First-principles data

hydroxylated m-HfO2(001) at a bridging OH coverage of 7.6 nm⁻², O atom (in C4H13HfN2O; bonded to H and Hf, and to Hf of the surface) of the adsorbed product of the step O-Hf(NMe2)3* + H2O → O-Hf(NMe2)2(OH)* + HNMe2 (earlier: Hf(NMe2)4 binds at O-H and loses NMe2 as HNMe2), at a coverage of 0.95/nm² by PBEsol ΔSCF on r2SCAN+rVV10 geometries (remark: its lab check passed, but had no case like this; the product may have lower forms) => core-level O 1s binding energy (from the vacuum level of the adsorbate-free surface, calibrated to one measured line) 536.92 eV, core-level O 1s binding-energy shift (relative to the substrate's own line) 1.51 eV